First-principles data

According to r²SCAN+rVV10, a top Zn atom (originally bonded to 5 F) carrying 1 OH (the surface has 1 F fewer) on ZnF2(110) (1.65 nm² cell) has a Bader net atomic charge (NAC) of Zn of 1.49 e, a sum of the Bader charges of the ligands of -0.61 e, an outward atomic displacement of Zn of 0.02 Å, a shortest zinc–surface bond length of 1.97 Å and a number of bonds anchoring the zinc atom to the surface that remain of 4.